LDA predicts that MoNi2 intermetallic in P6/mmm, hexagonal has an electronic density of states near the Fermi level (within about 0.2 eV) of 0.832 states/eV per atom and an average electron speed at the Fermi level of 4.170 10⁵ m/s.

PET-MAD-S 1.6 (machine-learned potential) predicts that RbLiTeCl6 in P312 has a bulk elastic modulus of 14 GPa.